| Compound | Symmetry | Functional | avg. Im ε<sub>inter</sub> for λ from 800 to 2500 nm |
|---|---|---|---|
| KTl2Sb | Cmcm | r²SCAN+rVV10 | 15 |
| SmNi₂B₂ | C2/c | r2SCAN meta-GGA | 33 |
| Hf2NiIr3Si4 | P-4m2 | r2SCAN meta-GGA | 33 |
| Ir<sub>3</sub>Ru<sub>2</sub>La<sub>2</sub>B<sub>4</sub> | Fmmm | r2SCAN meta-GGA | 27 |
| PdBa<sub>2</sub>Ge<sub>2</sub> | C2/m | r2SCAN meta-GGA | 20 |
| Al<sub>9</sub>Rh<sub>2</sub>Ca | P6/mmm | r2SCAN meta-GGA | 18 |
| Ga<sub>4</sub>Ru<sub>2</sub>Zr<sub>3</sub> | C2/m | r2SCAN meta-GGA | 35 |
| Au<sub>6</sub>Ag<sub>2</sub>Cu | C2/m | r2SCAN meta-GGA | 19 |
| PtRuHf<sub>2</sub> | Cmcm | r2SCAN meta-GGA | 27 |
| Co<sub>8</sub>Ca<sub>3</sub>B<sub>6</sub> | Fmmm | r2SCAN meta-GGA | 29 |
| Pd<sub>3</sub>Sc<sub>3</sub>Ge<sub>2</sub>Si | P-62m | r2SCAN meta-GGA | 19 |
| AgPtIr | P4/nmm | r2SCAN meta-GGA | 77 |
| Ru<sub>2</sub>YLaSi<sub>4</sub> | Pm | r2SCAN meta-GGA | 23 |
| Au<sub>3</sub>Y<sub>8</sub>Te<sub>4</sub>Se | R-3m | r²SCAN+rVV10 | 22 |
| IrMg<sub>8</sub>Ge<sub>2</sub> | C2/m | r2SCAN meta-GGA | 24 |
| Ba3Pd4P4 | Pmmm | r2SCAN meta-GGA | 15 |
| ordered Ti<sub>5</sub>Ge<sub>1.5</sub>Si<sub>1.5</sub> | P-62m | r2SCAN meta-GGA | 33 |
| Au3Ga | Imm2 | r2SCAN meta-GGA | 41 |
| CaIrGa2Al2 | Pmma | r2SCAN meta-GGA | 16 |
| AgZr<sub>4</sub>Si<sub>4</sub> | C2/m | r2SCAN meta-GGA | 31 |
| AlZn<sub>11</sub>Hf | C2/m | r2SCAN meta-GGA | 35 |
| Mg<sub>4</sub>Sb<sub>2</sub>N | I4/mmm | r2SCAN meta-GGA | 16 |
| AuCuPdTi | I-4m2 | r2SCAN meta-GGA | 25 |
| Pb<sub>3</sub>Pt<sub>2</sub>RhLaCa<sub>2</sub> | Amm2 | r2SCAN meta-GGA | 28 |